Computed values

Q: What does DFT-PBE give for the (110) surface plane of rock-salt CaS in Fm-3m, No. 225 (10.0 Å thick)?
A: The electron affinity is 2.12 eV.

Q: What does DFT-PBE give for the S(Br) defect in rhombohedral Cs2ClBr in R-3m, No. 166 (1 of 7 replaced)?
A: The lattice constant a is 5.093 Å, the lattice constant c is 25.15 Å, the ⟨d⟩ from the doped site to its 6 NNs is 3.633 Å and the lattice volume change on a per-atom basis is -0.420 %.

Q: What does PBE+D3(BJ) give for an ultrathin sheet of CdI2-type MgI2 in P-3m1, No. 164 (N = 3 layers)?
A: The calculated Eg is 3.59 eV.

Task: estimate the DFT-PBEsol result for the Hf(Zr) defect (6-fold site) in rhombohedral Ba2Zr7O16 in R-3, No. 148 (1 of 7 replaced).
Answer: lattice constant a 6.448 Å, lattice constant c 27.05 Å, ⟨d⟩ from the doped site to its 6 NNs 2.089 Å and lattice volume change on a per-atom basis -0.426 %

Q: What does PBE+D3(BJ) give for an ultrathin sheet of rhombohedral InGaSeTe in R3m, No. 160 (N = 2 layers) (remark: doubtful)?
A: The electron affinity is 4.57 eV.

Q: What does MACE-MPA-0 (machine-learned potential) give for the V(P)× defect in rhombohedral Ba2PCl in R-3m, No. 166 (28-atom host supercell, chemical potentials taken from the elemental phases)?
A: The formation energy E_f is 3.19 eV.

Task: estimate the DFT-r2SCAN result for the (110) surface plane of monoclinic MoGeSi in C2/m, No. 12 (6.0 Å thick).
Answer: calculated Eg 0.00 eV

Q: What does HSE06@PBE give for the (010) surface of GaAl2P3 in Imm2 (5.8 Å film)?
A: The calculated Eg is 1.19 eV.

Task: estimate the DFT (LDA) result for orthorhombic Hf3TiO8 in Immm, No. 71.
Answer: cell volume per atom 11.7 Å^3/atom

Task: estimate the MEAM (force field) result for the (110) surface of fcc Ca in Fm-3m (13.5 Å film).
Answer: surface energy per unit area 0.47 J/m²

Task: estimate the DFT-r2SCAN result for a (0001)-cut slab of HfTi3 (ca. 9 Å thick, outermost hafnium exchanged for aluminum).
Answer: net spin moment 0.50 μ_B/atom

Task: estimate the r2SCAN+SOC result for the (100) surface plane of tetragonal TiRuO4 in P-421m, No. 113 (7.0 Å thick) (remark: doubtful: it includes the strain energy of another functional's geometry).
Answer: surface energy per unit area 1.43 J/m²

Task: estimate the DFT-PBE result for the (100) surface of CoPd in C2/m (17.4 Å film).
Answer: nearest-neighbor distance averaged over all atoms 2.515 Å, separation of the film's two opposite outermost atomic planes 15.36 Å and shortest interatomic distance d_min 2.404 Å

Q: What does vdW-DF2 give for the N(O) defect in cubic BaZrO3 (N doping level: 4.17%)?
A: The net spin magnetization integrated over the cell is 1 μ_B and the maximum spin magnetic moment on a single atom is 0.709 μ_B.

Experiment gives ZnO (P63mc) an ionisation energy of 7.92 eV.
Q: What does BLYP+D3 give for the (110) surface plane of rock-salt ZnO (6.1 Å thick)?
A: The VBM depth below vacuum is 4.83 eV.

Task: estimate the PBE+D3(BJ) result for the (010) surface plane of wurtzite-derived ZnSiN2 (15.8 Å thick) (remark: doubtful: it includes the strain energy of another functional's geometry).
Answer: surface energy per unit area 2.55 J/m²